{"formula": "orthorhombic SrSc2ZrO6", "sg": "Pmc2_1, No. 26", "case": "neutral Sc(i) defect, 40-atom supercell", "xc": "DFT-PBEsol", "largest shift of a host atom [Å]": 0.817}
{"formula": "tetragonal MoPO5", "sg": "P4/n, No. 85", "case": "neutral Va(Mo) defect, 28-atom supercell", "xc": "DFT-PBEsol", "largest shift of a host atom [Å]": 0.194}